Simulation summary

Within r²SCAN+rVV10, the 2-cation-layer CeO2(100) slab (fluorite, Fm-3m) in vacuum (bare) (remark: not checked against measurements; it may have no barrier to the lower form; only metastable) is found to have a surface stress σ_s parallel to the 5.43 Å side of the cell (+ tensile, − compressive) of 0.82 N/m, a transverse surface stress (90° to the 5.43 Å cell axis, tensile > 0) of 0.94 N/m and an absolute in-plane shear surface stress parallel to the 5.43 Å cell edge of 0.09 N/m.